1. RbBaTiTaO<sub>6</sub> [P6<sub>3</sub>/mmc, #194]: DFT (r2SCAN) enthalpy of formation -3.12 eV atom⁻¹
2. Ta<sub>5</sub>C<sub>4</sub>SCl [P3m1, #156]: DFT-PBEsol theoretical VBM–CBM gap 0.00 eV
3. MoO<sub>3</sub> [R3, #146]: r2SCAN+rVV10 net magnetization 0.00 Bohr magnetons per atom
4. ScHfIr<sub>4</sub>BeAl [P4/mmm, #123]: DFT-PBEsol enthalpy of formation -0.82 eV atom⁻¹
5. AuVO<sub>3</sub> [Imma, #74]: DFT (r2SCAN) atomic volume 19.1 Å³ per atom
6. CaF2 [Pnma], (010) surface: DFT (r2SCAN) surface energy γ 0.74 J/m2; vs measured: CaF2 (Fm-3m): surface energy 0.45 J/m² (experimental)
7. KVO<sub>3</sub> [C2/c, #15]: r2SCAN+rVV10 bulk modulus B 27 GPa; vs measured: KVO3 (Pbcm): bulk modulus 84.7 GPa (single crystal, linear P-V fit, diamond-anvil single-crystal XRD)
8. DyYNi<sub>3</sub>P<sub>3</sub>O [P4/nmm, #129]: DFT (r2SCAN) enthalpy of formation -1.55 eV atom⁻¹